| Formula | Case | Functional | Remark | Result |
|---|---|---|---|---|
| a free-standing (210) film of 5 cation layers cut from antipolar orthorhombic (Pbca) Hf0.5Zr0.5O2 | indexed on a 10.0 × 5.2 × 5.1 Å cell, Hf and Zr in alternate planes, bare | one-shot HSE06 on r2SCAN+rVV10 orbitals and geometries | not checked against measurements | surface energy (mean of both faces) 1.67 J/m2; energy relative to the bulk monoclinic (P21/c) phase 819.7 meV per cation; energy of the crystal that it was cut from relative to the bulk monoclinic (P21/c) phase 55.1 meV per cation |
| freestanding (110)-oriented monoclinic HfO2 (P21/c) thin film with a thickness of 8 cation layers | -3% equibiaxial strain, adsorbate-free | one-shot HSE06 on r2SCAN+rVV10 orbitals and geometries | not checked against measurements | surface energy (mean of both faces, relative to the equally strained crystal) 1.66 J/m2; energy relative to the bulk monoclinic (P21/c) phase without strain 549.1 meV per cation; energy of the equally strained crystal that it was cut from relative to the bulk monoclinic (P21/c) phase without strain 87.1 meV per cation |
| unsupported (110) nanosheet comprising 8 cationic layers of t-ZrO2 (P42/nmc) | planes indexed in a 3.6 Å × 3.6 Å × 5.2 Å cell, no surface passivation, after in-plane cell relaxation, using pre-relaxation areas | HSE06 on r2SCAN+rVV10 geometries | not checked against measurements | surface energy (mean of both faces) 1.56 J/m2; energy relative to the bulk monoclinic (P21/c) phase 418.1 meV per cation; energy of the crystal that it was cut from relative to the bulk monoclinic (P21/c) phase 95.3 meV per cation; magnitude of the difference between its faces' vacuum levels 0.01 eV |